Within transition-state theory on optB88-vdW//r2SCAN+rVV10, the reaction O-[C3H9Si]* + Ru(EtCp)2 → O-Ru(EtCp)* + [C3H9Si]EtCp (Ru(EtCp)2 = bis(ethylcyclopentadienyl)ruthenium) at a full inhibitor layer of (dimethylamino)trimethylsilane (bound by SiMe3(NMe2) + H* → SiC3H9* + C2H7N; 2.7 per nm²), less one molecule per cell, on amorphous WO3 slab with a surface OH density of 4.1 per nm², modeling the native oxide on tungsten (surface cell area 1.46 nm², p = 10 Pa) (remark: not checked against measurements; from a constrained structure, not a true saddle; one patch of a glass that a learned potential made; with estimated vibrations) is found to have a log10(k/s⁻¹) from the adsorbed state at 250 °C of -41.8.

The reaction O-[C3H9Si]* + MoCl5 → O-MoCl4* + [C3H9Si]Cl at a full inhibitor layer of (dimethylamino)trimethylsilane (bound by SiMe3(NMe2) + H* → SiC3H9* + C2H7N; 2.7 per nm²), less one molecule per cell, on a-Al2O3 (7.2 OH/nm²) (surface cell area 1.11 nm², p = 10 Pa) was studied in transition-state theory on rev-vdW-DF2//r2SCAN+rVV10 (remark: not checked against measurements; one patch of a glass that a learned potential made; the slab has a lower form; with estimated vibrations), where its log10(k/s⁻¹) from the adsorbed state at 400 °C equals 1.6.

Within transition-state theory on optB88-vdW//r2SCAN+rVV10, the reaction [C5H6O2]H* + HfCp(OMe)3 → [C5H6O2]Hf(C5H5)(OMe)2* + MeOH (HfCp(OMe)3 = (cyclopentadienyl)trimethoxohafnium) at a full inhibitor layer of acetylacetone (enol) (bound by Hacac → C5H7O2* + ½ H2; 2.5 per nm²) on Ru (0001), bare (surface cell area 1.57 nm², p = 10 Pa) (remark: not checked against measurements; with estimated vibrations) is found to have a log10(k/s⁻¹) from the adsorbed state at 250 °C of 1.3.

Within transition-state theory on optB88-vdW//r2SCAN+rVV10, the reaction MoCl5 → MoCl5* (in which the surface's Si-N bond parts) on amorphous Si3N4 with 4.3 NH2 and 4.3 NH per nm² (1.16 nm² cell, gas at 10 Pa) (remark: r2SCAN+rVV10 missed its lab check on sticking probabilities; includes a surface proton's move; its edge-sharing tetrahedra may be unusually reactive; one patch of a glass that a learned potential made; the slab has a lower form; with estimated vibrations) is found to have a log10(k/s⁻¹) from the adsorbed state at 250 °C of 0.4.

Within transition-state theory on rev-vdW-DF2//r2SCAN+rVV10, the reaction O-H* + MoCl5 → O-MoCl4* + HCl at a full inhibitor layer of butylphosphonic acid (bound by BuPO3H2 + OH* → PC4H10O3* + H2O; 4.7 per nm²), less one molecule per cell, on a-Ta2O5 (4.7 OH/nm²) (surface cell area 1.27 nm², p = 10 Pa) (remark: not checked against measurements; from a constrained structure, not a true saddle; one patch of a glass that a learned potential made; the reference layer relaxed to a lower form; the slab has a lower form; with estimated vibrations) is found to have a log10(k/s⁻¹) from the adsorbed state at 400 °C of -4.6.

The reaction MoO2Cl2 → MoO2Cl* + Cl* at a full inhibitor layer of butylamine (bound by BuNH2 → C4H10N* + ½ H2; 5.6 per nm²) on clean TiN(100) (surface cell area 1.78 nm², p = 10 Pa) was studied in transition-state theory on optB88-vdW//r2SCAN+rVV10 (remark: not checked against measurements; from a constrained structure, not a true saddle; the inhibitors move aside, over an unknown barrier; the rate leaves out the wait in a deeper state, so may be far too fast; the top may be a constrained point on the way into the layer; with estimated vibrations), where its log10(k/s⁻¹) from the adsorbed state at 400 °C equals 7.5.

The reaction O-[C5H13O2Si]* + HfI4 → O-HfI3* + [C5H13O2Si]I at a full inhibitor layer of trimethoxy(propyl)silane (bound by Si(nPr)(OMe)3 + H* → SiC5H13O2* + CH4O; 2.8 per nm²), less one molecule per cell, on a-SiO2 (4.1 OH/nm²) (surface cell area 1.45 nm², p = 10 Pa) was studied in transition-state theory on rev-vdW-DF2//r2SCAN+rVV10 (remark: not checked against measurements; one patch of a glass that a learned potential made; the slab has a lower form; with estimated vibrations), where its log10(k/s⁻¹) from the adsorbed state at 250 °C equals -7.3.

Within transition-state theory on HSE06-D3(BJ)//r2SCAN+rVV10, the reaction HfCl4 → HfCl3* + Cl* at a full inhibitor layer of butanethiol (bound by BuSH + OH* → C4H9S* + H2O; 3.3 per nm²), less one molecule per cell, on a-HfO2 (6.7 OH/nm²) (surface cell area 1.19 nm², p = 10 Pa) (remark: not checked against measurements; one patch of a glass that a learned potential made; with estimated vibrations) is found to have a log10(k/s⁻¹) from the adsorbed state at 250 °C of 3.4.

Within transition-state theory on optB88-vdW//r2SCAN+rVV10, the reaction Ru(EtCp)2 → Ru(EtCp)* + EtCp* (Ru(EtCp)2 = bis(ethylcyclopentadienyl)ruthenium) at a full inhibitor layer of ethanol (bound by EtOH → C2H5O* + ½ H2; 6.7 per nm²) on W (110), bare (surface cell area 1.48 nm², p = 10 Pa) (remark: not checked against measurements; from a constrained structure, not a true saddle; the inhibitors move aside, over an unknown barrier; with estimated vibrations) is found to have a log10(k/s⁻¹) from the adsorbed state at 250 °C of -60.2.

Within transition-state theory on rev-vdW-DF2//r2SCAN+rVV10, the reaction SiMe3(NMe2) → C5H14NSi* + H* (by C-H scission; SiMe3(NMe2) = (dimethylamino)trimethylsilane) on model ruthenium native oxide, disordered RuO2 on Ru(0001), OH density 3.8 per nm² (surface cell area 1.57 nm², p = 10 Pa) (remark: this method missed its lab check on sticking probabilities; includes a change of the surface's moments; includes a rearrangement of the surface; its electronic state is in doubt; one patch of a glass that a learned potential made; with estimated vibrations) is found to have a log10(k/s⁻¹) from the adsorbed state at 250 °C of 3.9.

Within transition-state theory on optB88-vdW//r2SCAN+rVV10, the reaction O-H* + HfCp2Cl2 → O-Hf(C5H5)Cl2* + CpH (HfCp2Cl2 = dichlorobis(cyclopentadienyl)hafnium) on Cu2O(100) with 5.6 bridging OH per nm² (a model of copper's native oxide) (1.43 nm² cell, gas at 10 Pa) (remark: r2SCAN+rVV10 missed its lab check on sticking probabilities; with estimated vibrations) is found to have a log10(k/s⁻¹) from the adsorbed state at 250 °C of 1.3.

The reaction [C4H10O3P]* + Ru(tmm)(CO)3 → [C4H10O3P]Ru(tmm)(CO)2* + CO (Ru(tmm)(CO)3 = tricarbonyl(trimethylenemethane)ruthenium) at a full inhibitor layer of butylphosphonic acid (bound by BuPO3H2 + H* → PC4H10O3* + H2; 5.1 per nm²) on Si(100) (2×1) reconstructed surface with every dimer atom capped by one H (surface cell area 1.18 nm², p = 10 Pa) was studied in transition-state theory on rev-vdW-DF2//r2SCAN+rVV10 (remark: not checked against measurements; from a constrained structure, not a true saddle; with estimated vibrations), where its log10(k/s⁻¹) from the adsorbed state at 250 °C equals -44.9.

Within transition-state theory on optB88-vdW//r2SCAN+rVV10, the reaction Hf(NMe2)4 → Hf(NMe2)3* + NMe2* (Hf(NMe2)4 = tetrakis(dimethylamido)hafnium) at a full inhibitor layer of ethanol (bound by EtOH → C2H5O* + ½ H2; 5.4 per nm²), less one molecule per cell, on Co (0001), bare (surface cell area 1.47 nm², p = 10 Pa) (remark: not checked against measurements; an unconfirmed saddle; the reference layer relaxed to a lower form; with estimated vibrations) is found to have a log10(k/s⁻¹) from the adsorbed state at 250 °C of -12.3.

Within transition-state theory on optB88-vdW//r2SCAN+rVV10, the reaction [C6H5S]* + Ru(EtCp)2 → EtCp* + [C6H5S]Ru(EtCp) (Ru(EtCp)2 = bis(ethylcyclopentadienyl)ruthenium) at a full inhibitor layer of benzenethiol (bound by PhSH → C6H5S* + ½ H2; 5.4 per nm²), less one molecule per cell, on bare Cu(111) (1.48 nm² cell, gas at 10 Pa) (remark: not checked against measurements; a higher saddle may lie on the way; an inhibitor lifts off the surface, over an unknown barrier; from a constrained structure, not a true saddle; with estimated vibrations) is found to have a log10(k/s⁻¹) from the adsorbed state at 250 °C of -15.6.

Within transition-state theory on optB88-vdW//r2SCAN+rVV10, the reaction [O]* + MoCp2H2 → H* + [O]MoH(C5H5)2 (MoCp2H2 = bis(cyclopentadienyl)dihydridomolybdenum) at a full inhibitor layer of acetic acid (bound by AcOH → C2H3O* + O* + ½ H2; 3.9 per nm²), less one molecule per cell, on Mo (110), bare (surface cell area 1.54 nm², p = 10 Pa) (remark: not checked against measurements; a spectator ligand has slipped on or left its metal; from a constrained structure, not a true saddle; with estimated vibrations) is found to have a log10(k/s⁻¹) from the adsorbed state at 250 °C of 9.6.

Within transition-state theory on optB88-vdW//r2SCAN+rVV10, the reaction [C5H5N]H* + Ru(EtCp)2 → [C5H5N]Ru(EtCp)* + EtCpH (Ru(EtCp)2 = bis(ethylcyclopentadienyl)ruthenium) at a full inhibitor layer of pyridine (bound by pyridine + H* → C5H6N*; 1.4 per nm²), less one molecule per cell, on a-TiO2 (4.1 OH/nm²) (surface cell area 1.46 nm², p = 10 Pa) (remark: not checked against measurements; one patch of a glass that a learned potential made; with estimated vibrations) is found to have a log10(k/s⁻¹) from the adsorbed state at 250 °C of -5.6.